- Sc₂CuRh₃Si₄ (space group C222): r2SCAN mass density 6.277 g/cm^3, average distance from each atom to its closest neighbor 2.465 Å, a-axis length 5.565 Å, b-axis lattice constant 9.818 Å, c 5.564 Å, average distance between Rh and its 4 nearest neighbours 2.356 Å
- wolfram (space group Pm3̄n), -1.5% biaxial strain in the (001) plane: r2SCAN mass density 19.36 g/cm^3, average distance from each atom to its closest neighbor 2.576 Å, shortest center-to-vertex distance in the W coordination polyhedron 2.488 Å, largest W–ligand distance in the first coordination shell 3.095 Å, εzz (z normal to the (001) plane) 0.744 %; vs lab value: unstrained W (β (A15), Pm-3n): density 19 g/cm³